Simulation summary

Within ωB97M-V//ωB97X-D3(BJ), gaseous Ni(MeCp)⁺ (triplet, cation of: (methylcyclopentadienyl)nickel) (remark: the singlet is spin-contaminated, so the true gap is probably about twice this; a ground state's spin is unsure) is found to have a singlet–triplet electronic energy gap (ES − ET) of 0.33 eV. Within transition-state theory on PBE0-D3(BJ), the gas-phase reaction PH2(nPr) → PH3 + propene (remark: not checked against measurements) is found to have a log10(k∞/s⁻¹) at 200 °C of -17.7, a log10(k∞/s⁻¹) at 300 °C of -12.2 and a log10(k∞/s⁻¹) at 400 °C of -8.3. Within rev-vdW-DF2, the dissociation of adsorbed CH3CH(CH3)OH into adsorbed CH3CH(CH3)O and adsorbed H on the Si-terminated (021) surface of C49-TiSi2 (indexed with a < c < b) (remark: this method missed its lab check) is found to have an activation energy from the adsorbed reactant of 0.38 eV and a transition-state level on the energy profile, with the gas-phase reactant as zero of -0.28 eV. Within HSE06 on r2SCAN geometries, an O atom (bonded to 4 Zn; 2.71 Å from the defect) at an O vacancy (charge 0; the missing O was bonded to 2 In and 2 Zn; nearest metals Zn at 1.5 Å, In at 1.9 Å, In at 2.4 Å, Zn at 2.6 Å and Zn at 3.0 Å) in amorphous InZnO_x (In/Zn = 1/3) (remark: such values missed their lab check; a learned potential made the glass; it may ionize in a larger cell; includes a lasting rearrangement of the glass) is found to have a ¹⁷O quadrupolar coupling constant C_Q of -2.87 MHz. Within HSE06 on r2SCAN geometries, an In atom (neighbours O at 2.10, 2.13, 2.14, 2.27, 2.28 and 2.29 Å; nearest metal In at 3.12 Å; 4.3 Å from the defect) at an O vacancy (charge +1; the missing O was bonded to 1 In and 2 Ga; nearest metals Ga at 1.7 Å, Ga at 2.2 Å, In at 2.2 Å, In at 3.2 Å and Ga at 3.2 Å) in amorphous In-Ga oxide (In:Ga = 3:1) (remark: a learned potential made the glass; this form is never the stable one in HSE06) is found to have a s contribution to the local spin moment in the PAW sphere of 0.004 electrons, an atomic p spin population (PAW sphere) of 0.003 electrons and an atomic d spin population ρd within the PAW radius of 0.001 electrons. [Zr(C3H6NO2)(OH)3(H2O)](aq) (octahedral, singlet, ligand bound by 1 amine N and 1 carboxyl O; ligand, in any protonation state: L-alaninate) was studied in ωB97M-V/SMD//B3LYP-D4 with 12 explicit outer waters, where its total IAO charge on the outer water molecules equals -0.06 e. the aqueous cleavage of the Sc-O bond of Sc(OH)2(H2O)-OSc(OH)2(H2O) (a cluster model of Sc2O3) by HCl (3 further explicit waters, etchant at 1 mol/L, its parts already together, a path on which the metal first binds the new group) was studied in r2SCAN-D4/SMD//B3LYP-D4 (remark: this method missed its lab check; the change with temperature is unreliable; the metal has fewer neighbors than in many solids, so may react far more easily than its film; the metal may hold too few waters; ωB97M-V's barriers on metals are below measured ones; forms with a further bridge, which can be much lower, were left out), where its per-bond log10 TST rate (rate in s⁻¹) for 1 M preassociated etchant at T = 80 °C equals 4.0. Within r2SCAN+rVV10, the reaction O-SiH2(NEt2)* + H2O → O-SiH2(OH)* + HNEt2 (co-reactant's ligand exchange; following O-H* + SiH2(NEt2)2 → O-SiH2(NEt2)* + HNEt2; the grafted Si is bonded to one O of the surface) on OH-terminated α-cristobalite SiO2(101), 4.9 single SiOH/nm² (1.63 nm² cell) is found to have a ΔZPE_ads before reaction of 0.12 eV and a ZPE(separated products) − ZPE(separated reactants) of 0.09 eV.